Computed values

Compound, Space group, Theory, Result
L12 YPt3, #221, PBEsol with spin–orbit coupling, ω_p 4.5 eV; ⟨v_F²⟩^(1/2) 0.40 ×10⁶ m/s; N_↑(E_F) + N_↓(E_F) 0.82 per eV per atom; λ 0.28; transport electron-phonon coupling constant 0.30; phonon energy at 50% of the integrated transport EPC strength λ_tr 13 meV
La1 Ru1 Si3, #107, r2SCAN meta-GGA, ω_p 4.3 eV; ⟨v_F²⟩^(1/2) 0.57 ×10⁶ m/s; N_↑(E_F) + N_↓(E_F) 0.39 per eV per atom; λ 0.47; transport electron-phonon coupling constant 0.47; phonon energy at 50% of the integrated transport EPC strength λ_tr 20 meV
Er1 Mg1 Sn1, #139, r2SCAN meta-GGA, Drude plasma frequency in the a direction 3.6 eV; c-axis plasma frequency 2.2 eV
Mo2 Si1, #140, r2SCAN meta-GGA, ω_p 4.8 eV; ⟨v_F²⟩^(1/2) 0.44 ×10⁶ m/s; logarithmic moment ω_ln of the Eliashberg function 20 meV; ħω̄_2 24 meV; product λ⟨ω²⟩ of electron-phonon coupling strength and mean-square phonon energy 370 meV²; median phonon energy weighted by α²F(ω)/ω 20 meV
L12 HfAl3, -, PBEsol with spin–orbit coupling, ω_p 7.1 eV; ⟨v_F²⟩^(1/2) 0.88 ×10⁶ m/s; N_↑(E_F) + N_↓(E_F) 0.42 per eV per atom; λ 0.36; transport electron-phonon coupling constant 0.38; phonon energy at 50% of the integrated transport EPC strength λ_tr 23 meV
Ca4 Ga3 Pt1, #25, r2SCAN meta-GGA, Drude plasma frequency in the a direction 4.6 eV; Drude plasma frequency along b 3.4 eV; c-axis plasma frequency 1.8 eV
Bi2 Co1 Hf6, #189, PBEsol with spin–orbit coupling, Drude plasma frequency in the a direction 1.7 eV; c-axis plasma frequency 5.0 eV
V2CAs MAX phase, -, r2SCAN meta-GGA, Drude plasma frequency in the a direction 3.7 eV; c-axis plasma frequency 4.8 eV
Au4 Mg2 Y1 Zr1, #123, r2SCAN meta-GGA, ω_p 5.6 eV; ⟨v_F²⟩^(1/2) 0.67 ×10⁶ m/s; logarithmic moment ω_ln of the Eliashberg function 6.4 meV; ħω̄_2 10 meV; product λ⟨ω²⟩ of electron-phonon coupling strength and mean-square phonon energy 74 meV²; median phonon energy weighted by α²F(ω)/ω 5.7 meV
Al2 Er3 Ni6, #229, r2SCAN meta-GGA, ω_p 2.3 eV; ⟨v_F²⟩^(1/2) 0.25 ×10⁶ m/s; N_↑(E_F) + N_↓(E_F) 0.52 per eV per atom; λ 0.32; transport electron-phonon coupling constant 0.29; phonon energy at 50% of the integrated transport EPC strength λ_tr 18 meV
CaNiGe2, Cmcm, r2SCAN meta-GGA, ω_p 4.9 eV; ⟨v_F²⟩^(1/2) 0.63 ×10⁶ m/s; N_↑(E_F) + N_↓(E_F) 0.42 per eV per atom; λ 0.43; transport electron-phonon coupling constant 0.46; phonon energy at 50% of the integrated transport EPC strength λ_tr 13 meV
PdTi2S4, C2/m, r2SCAN meta-GGA, ω_p 2.0 eV; ⟨v_F²⟩^(1/2) 0.35 ×10⁶ m/s; logarithmic moment ω_ln of the Eliashberg function 16 meV; ħω̄_2 23 meV; product λ⟨ω²⟩ of electron-phonon coupling strength and mean-square phonon energy 170 meV²; median phonon energy weighted by α²F(ω)/ω 15 meV
MgZn2-type ScRe2, -, r2SCAN meta-GGA, ω_p 4.3 eV; ⟨v_F²⟩^(1/2) 0.43 ×10⁶ m/s; N_↑(E_F) + N_↓(E_F) 0.66 per eV per atom; λ 0.62; transport electron-phonon coupling constant 0.61; phonon energy at 50% of the integrated transport EPC strength λ_tr 16 meV
CrB-type NdPt, -, r2SCAN meta-GGA, Drude plasma frequency in the a direction 5.4 eV; Drude plasma frequency along b 4.2 eV; c-axis plasma frequency 6.1 eV
In3 O2 Y6, #139, r2SCAN meta-GGA, ω_p 1.9 eV; ⟨v_F²⟩^(1/2) 0.29 ×10⁶ m/s; logarithmic moment ω_ln of the Eliashberg function 12 meV; ħω̄_2 18 meV; product λ⟨ω²⟩ of electron-phonon coupling strength and mean-square phonon energy 73 meV²; median phonon energy weighted by α²F(ω)/ω 12 meV
ordered ScSe0.25S0.75, #65, r2SCAN meta-GGA, ω_p 4.0 eV; ⟨v_F²⟩^(1/2) 0.50 ×10⁶ m/s; logarithmic moment ω_ln of the Eliashberg function 19 meV; ħω̄_2 22 meV; product λ⟨ω²⟩ of electron-phonon coupling strength and mean-square phonon energy 250 meV²; median phonon energy weighted by α²F(ω)/ω 18 meV
Al3 Au1 Y1, #107, PBEsol with spin–orbit coupling, ω_p 4.0 eV; ⟨v_F²⟩^(1/2) 0.71 ×10⁶ m/s; logarithmic moment ω_ln of the Eliashberg function 14 meV; ħω̄_2 21 meV; product λ⟨ω²⟩ of electron-phonon coupling strength and mean-square phonon energy 110 meV²; median phonon energy weighted by α²F(ω)/ω 12 meV
Al3 Ru4 Zr1, #123, r2SCAN meta-GGA, ω_p 5.1 eV; ⟨v_F²⟩^(1/2) 0.43 ×10⁶ m/s; N_↑(E_F) + N_↓(E_F) 0.76 per eV per atom; λ 0.34; transport electron-phonon coupling constant 0.35; phonon energy at 50% of the integrated transport EPC strength λ_tr 19 meV
Cu2 Sc1, #139, r2SCAN meta-GGA, ω_p 4.7 eV; ⟨v_F²⟩^(1/2) 0.58 ×10⁶ m/s; N_↑(E_F) + N_↓(E_F) 0.37 per eV per atom; λ 0.23; transport electron-phonon coupling constant 0.25; phonon energy at 50% of the integrated transport EPC strength λ_tr 15 meV
ε-Ni3N, -, r2SCAN meta-GGA, ω_p 3.0 eV; ⟨v_F²⟩^(1/2) 0.24 ×10⁶ m/s; N_↑(E_F) + N_↓(E_F) 0.59 per eV per atom; λ 0.31; transport electron-phonon coupling constant 0.29; phonon energy at 50% of the integrated transport EPC strength λ_tr 20 meV
delta-NbNi3, -, r2SCAN meta-GGA, ω_p 3.5 eV; ⟨v_F²⟩^(1/2) 0.29 ×10⁶ m/s; N_↑(E_F) + N_↓(E_F) 0.65 per eV per atom; λ 0.29; transport electron-phonon coupling constant 0.28; phonon energy at 50% of the integrated transport EPC strength λ_tr 22 meV
Sc3SnB, Pm-3m, r2SCAN meta-GGA, ω_p 1.5 eV; ⟨v_F²⟩^(1/2) 0.26 ×10⁶ m/s; logarithmic moment ω_ln of the Eliashberg function 28 meV; ħω̄_2 39 meV; product λ⟨ω²⟩ of electron-phonon coupling strength and mean-square phonon energy 240 meV²; median phonon energy weighted by α²F(ω)/ω 22 meV
Hf3 Si2, #127, r2SCAN meta-GGA, ω_p 3.6 eV; ⟨v_F²⟩^(1/2) 0.36 ×10⁶ m/s; N_↑(E_F) + N_↓(E_F) 0.66 per eV per atom; λ 0.40; transport electron-phonon coupling constant 0.42; phonon energy at 50% of the integrated transport EPC strength λ_tr 16 meV
Mo1 Rh1 Ta2, #225, PBEsol with spin–orbit coupling, ω_p 5.1 eV; ⟨v_F²⟩^(1/2) 0.42 ×10⁶ m/s; N_↑(E_F) + N_↓(E_F) 0.88 per eV per atom; λ 0.80; transport electron-phonon coupling constant 0.82; phonon energy at 50% of the integrated transport EPC strength λ_tr 13 meV
Al1 C1 Zr2, #166, r2SCAN meta-GGA, Drude plasma frequency in the a direction 4.6 eV; c-axis plasma frequency 2.3 eV
Heusler Rh2MnSn, -, DFT (PBEsol), ω_p for majority-spin electrons 4.1 eV; majority-spin density of states at the Fermi level 0.31 per eV per atom; electron-phonon coupling strength in the majority-spin channel 0.35; majority-spin transport electron-phonon coupling constant 0.31; ω_p for minority-spin electrons 1.9 eV; minority-spin density of states at the Fermi level 0.22 per eV per atom
Pd3S8, R-3, r2SCAN meta-GGA, Drude plasma frequency in the a direction 3.7 eV; c-axis plasma frequency 3.6 eV
As1 Bi1 Hf4 P2, #187, r2SCAN meta-GGA, ω_p 2.5 eV; ⟨v_F²⟩^(1/2) 0.46 ×10⁶ m/s; logarithmic moment ω_ln of the Eliashberg function 14 meV; ħω̄_2 20 meV; product λ⟨ω²⟩ of electron-phonon coupling strength and mean-square phonon energy 73 meV²; median phonon energy weighted by α²F(ω)/ω 14 meV
Nb7 Ru1, #139, r2SCAN meta-GGA, ω_p 6.6 eV; ⟨v_F²⟩^(1/2) 0.59 ×10⁶ m/s; logarithmic moment ω_ln of the Eliashberg function 18 meV; ħω̄_2 21 meV; product λ⟨ω²⟩ of electron-phonon coupling strength and mean-square phonon energy 210 meV²; median phonon energy weighted by α²F(ω)/ω 20 meV
Er1 In1 Pd1, #189, r2SCAN meta-GGA, Drude plasma frequency in the a direction 3.0 eV; c-axis plasma frequency 5.3 eV
Dy3Ni6Al2, Im-3m, r2SCAN meta-GGA, ω_p 2.2 eV; ⟨v_F²⟩^(1/2) 0.23 ×10⁶ m/s; logarithmic moment ω_ln of the Eliashberg function 17 meV; ħω̄_2 21 meV; product λ⟨ω²⟩ of electron-phonon coupling strength and mean-square phonon energy 140 meV²; median phonon energy weighted by α²F(ω)/ω 18 meV
Ru5 Sc6 Si1, #65, r2SCAN meta-GGA, Drude plasma frequency in the a direction 4.3 eV; Drude plasma frequency along b 4.0 eV; c-axis plasma frequency 5.1 eV